Relaxed structures from a DFT study of N(CH3)2 adsorbed on Al-terminated γ-TiAl(110) precovered with 17.5 Al per nm²

They can include metastable forms and reference structures, such as a clean host or a free molecule. Learned potentials proposed many of the starting structures, and made any amorphous part.

A slab (Al72C2H6NTi36), relaxed in rev-vdW-DF2 with the first 48 atoms held:
117
Lattice="12.1905 0 0 -4.0635 11.2331 0 0 0 27.5" pbc="T T F"
Al 0 1.404 6
Al 4.064 1.404 6
Al 8.127 1.404 6
Al 0 4.212 6
Al 4.064 4.212 6
Al 8.127 4.212 6
Al 0 7.021 6
Al 4.064 7.021 6
Al 8.127 7.021 6
Al 0 9.829 6
Al 4.064 9.829 6
Al 8.127 9.829 6
Ti 2.032 0 7.404
Ti 6.095 0 7.404
Ti 10.159 0 7.404
Ti 2.032 2.808 7.404
Ti 6.095 2.808 7.404
Ti 10.159 2.808 7.404
Ti -2.032 5.617 7.404
Ti 2.032 5.617 7.404
Ti 6.095 5.617 7.404
Ti -2.032 8.425 7.404
Ti 2.032 8.425 7.404
Ti 6.095 8.425 7.404
Al 0 1.404 8.808
Al 4.064 1.404 8.808
Al 8.127 1.404 8.808
Al 0 4.212 8.808
Al 4.064 4.212 8.808
Al 8.127 4.212 8.808
Al 0 7.021 8.808
Al 4.064 7.021 8.808
Al 8.127 7.021 8.808
Al 0 9.829 8.808
Al 4.064 9.829 8.808
Al 8.127 9.829 8.808
Ti 2.032 0 10.212
Ti 6.095 0 10.212
Ti 10.159 0 10.212
Ti 2.032 2.808 10.212
Ti 6.095 2.808 10.212
Ti 10.159 2.808 10.212
Ti -2.032 5.617 10.212
Ti 2.032 5.617 10.212
Ti 6.095 5.617 10.212
Ti -2.032 8.425 10.212
Ti 2.032 8.425 10.212
Ti 6.095 8.425 10.212
Al 0 1.407 11.619
Al 4.061 1.407 11.619
Al 8.13 1.407 11.62
Al -0.002 4.208 11.626
Al 4.062 4.214 11.621
Al 8.13 4.215 11.623
Al -0.002 7.018 11.623
Al 4.064 7.019 11.621
Al 8.129 7.025 11.626
Al -0.003 9.826 11.62
Al 4.066 9.826 11.619
Al 8.127 9.826 11.619
Ti 2.025 0 13.011
Ti 6.095 0 12.995
Ti 10.165 0 13.011
Ti 2.028 2.808 13.026
Ti 6.097 2.813 13.004
Ti 10.162 2.809 13.027
Ti -2.032 5.617 13.025
Ti 2.025 5.611 13.017
Ti 6.102 5.622 13.017
Ti -2.034 8.424 13.027
Ti 2.03 8.42 13.004
Ti 6.099 8.425 13.026
Al 0 1.392 14.385
Al 4.069 1.405 14.405
Al 8.122 1.409 14.405
Al -0.004 4.204 14.447
Al 4.069 4.218 14.411
Al 8.125 4.221 14.417
Al 0.002 7.011 14.417
Al 4.058 7.014 14.411
Al 8.131 7.028 14.447
Al 0.006 9.823 14.404
Al 4.058 9.827 14.405
Al 8.128 9.84 14.385
Al 6.095 0 15.804
Al 10.146 0.004 15.802
Al 6.096 2.829 15.83
Al 2.031 8.403 15.83
Al -2.018 11.227 15.802
Al 2.061 2.824 15.884
Al 10.131 2.831 15.885
Al -2.032 5.616 15.868
Al 2.034 5.606 15.862
Al 6.093 5.626 15.862
Al -2.003 8.4 15.885
Al 6.066 8.408 15.883
Al 4.134 1.404 17.294
Al 8.06 1.401 17.294
Al 0.001 1.5 17.27
Al 4.078 4.215 17.327
Al 8.113 4.209 17.327
Al 0.015 7.023 17.327
Al 4.048 7.016 17.327
Al 8.126 9.728 17.268
Al 0.068 9.831 17.293
Al 3.993 9.828 17.294
Al 0.003 4.241 17.352
Al 8.124 6.99 17.352
N -4.062 11.229 18.618
H 10.073 0.001 18.896
H -1.943 11.228 18.895
C -2.863 11.227 19.497
C 6.929 11.23 19.498
H 1.204 0.889 20.143
H 10.993 0.892 20.144
H -2.86 10.33 20.14
H 6.924 10.333 20.141

A slab (Al72C2H6NTi36), relaxed in rev-vdW-DF2 with the first 48 atoms held:
117
Lattice="12.1905 0 0 -4.0635 11.2331 0 0 0 27.5" pbc="T T F"
Al 0 1.404 6
Al 4.064 1.404 6
Al 8.127 1.404 6
Al 0 4.212 6
Al 4.064 4.212 6
Al 8.127 4.212 6
Al 0 7.021 6
Al 4.064 7.021 6
Al 8.127 7.021 6
Al 0 9.829 6
Al 4.064 9.829 6
Al 8.127 9.829 6
Ti 2.032 0 7.404
Ti 6.095 0 7.404
Ti 10.159 0 7.404
Ti 2.032 2.808 7.404
Ti 6.095 2.808 7.404
Ti 10.159 2.808 7.404
Ti -2.032 5.617 7.404
Ti 2.032 5.617 7.404
Ti 6.095 5.617 7.404
Ti -2.032 8.425 7.404
Ti 2.032 8.425 7.404
Ti 6.095 8.425 7.404
Al 0 1.404 8.808
Al 4.064 1.404 8.808
Al 8.127 1.404 8.808
Al 0 4.212 8.808
Al 4.064 4.212 8.808
Al 8.127 4.212 8.808
Al 0 7.021 8.808
Al 4.064 7.021 8.808
Al 8.127 7.021 8.808
Al 0 9.829 8.808
Al 4.064 9.829 8.808
Al 8.127 9.829 8.808
Ti 2.032 0 10.212
Ti 6.095 0 10.212
Ti 10.159 0 10.212
Ti 2.032 2.808 10.212
Ti 6.095 2.808 10.212
Ti 10.159 2.808 10.212
Ti -2.032 5.617 10.212
Ti 2.032 5.617 10.212
Ti 6.095 5.617 10.212
Ti -2.032 8.425 10.212
Ti 2.032 8.425 10.212
Ti 6.095 8.425 10.212
Al -0.001 1.406 11.62
Al 4.062 1.401 11.62
Al 8.13 1.405 11.621
Al 0.001 4.213 11.621
Al 4.062 4.212 11.621
Al 8.127 4.213 11.624
Al 0.001 7.024 11.62
Al 4.065 7.02 11.62
Al 8.124 7.02 11.621
Al 0 9.829 11.615
Al 4.066 9.829 11.62
Al 8.125 9.829 11.62
Ti 2.031 2.808 13.022
Ti 6.092 2.798 13.015
Ti 10.162 2.816 13.011
Ti -2.029 5.628 13.015
Ti 2.032 5.617 13.022
Ti 6.092 5.61 13.011
Ti -2.038 8.432 13.002
Ti 2.035 8.428 12.999
Ti 6.095 8.43 13.017
Ti -2.035 11.231 12.999
Ti 2.038 11.226 13.001
Ti 6.095 11.229 13.017
Al 0.006 1.404 14.419
Al 4.065 1.382 14.433
Al 8.123 1.403 14.418
Al -0.003 4.215 14.421
Al 4.066 4.21 14.421
Al 8.127 4.213 14.414
Al -0.002 7.044 14.434
Al 4.058 7.021 14.419
Al 8.131 7.023 14.418
Al 0 9.829 14.362
Al 4.053 9.827 14.388
Al 8.137 9.832 14.388
Al 10.158 0.031 15.791
Al 2.003 8.44 15.845
Al 6.095 8.395 15.791
Al -2.003 11.219 15.845
Al 2.037 2.809 15.866
Al 6.093 2.802 15.857
Al 10.159 2.818 15.862
Al -2.03 5.624 15.857
Al 2.027 5.616 15.866
Al 6.095 5.608 15.862
Al -2.013 8.444 15.854
Al 2.013 11.215 15.854
Al 0.036 1.344 17.291
Al 8.092 1.356 17.288
Al -0.002 4.198 17.333
Al 4.066 4.228 17.333
Al 8.127 4.213 17.328
Al 4.028 7.081 17.291
Al 8.159 7.071 17.29
Al 0 9.829 17.318
Al 4.069 1.41 17.35
Al -0.005 7.016 17.35
Al 4.609 9.828 17.701
Al 7.577 9.832 17.704
N 6.092 9.835 19.086
H 10.151 0.719 19.345
H 6.094 7.72 19.36
C 6.092 8.639 19.961
C 6.09 11.037 19.953
H 5.195 8.629 20.604
H 6.988 8.632 20.607
H 5.194 11.049 20.598
H 6.987 11.053 20.597
